Task: estimate the r2SCAN result for K2Ca4USi4O16 (P-1).
Answer: mean Bader effective charge Q_B of K 0.88 e, mean Bader effective charge Q_B of Ca 1.64 e, mean Bader effective charge Q_B of U 3.06 e, mean Bader effective charge Q_B of Si 3.31 e and mean Bader effective charge Q_B of O -1.54 e